Within one-shot HSE06 on r2SCAN+rVV10 orbitals and geometries, an unsupported (010) nanosheet comprising 6 cationic layers of orthorhombic Pca21-Hf₀.₅Zr₀.₅O₂ ((2×1) surface cell, no adsorbates, polar axis along [001], Hf and Zr on alternating planes) (remark: not checked against measurements) is found to have a surface energy (mean of both faces) of 1.6 J/m2, an energy relative to the bulk monoclinic (P21/c) phase of 508.9 meV per cation and an energy of the crystal that it was cut from relative to the bulk monoclinic (P21/c) phase of 66.1 meV per cation. Within r2SCAN on r2SCAN+rVV10 geometries, an unsupported 6-cation-layer ZrO₂ (010) slab cleaved from the monoclinic P21/c phase (double-sided H₂O adsorption, 3 per side per 27 Å² cell) (remark: the same calculation in r2SCAN+rVV10 missed its lab check) is found to have a surface energy (mean of both faces, relative to the crystal and free H2O at 0 K) of -0.6 J/m2 and an energy change from the bare film (per H2O taken up, negative if favorable) of -1.083 eV. Within one-shot HSE06 on r2SCAN+rVV10 orbitals and geometries, a free-standing (011) film of 8 cation layers cut from monoclinic (P21/c) HfO2 (with 3 HF taken up on each face per 37 Å² cell) (remark: not checked against measurements) is found to have a surface energy (mean of both faces, relative to the crystal and free HF at 0 K) of -0.9 J/m2, an energy relative to the bulk monoclinic (P21/c) phase and free HF at 0 K of -249.4 meV per cation and an energy change from the bare film (per HF taken up, negative if favorable) of -1.917 eV.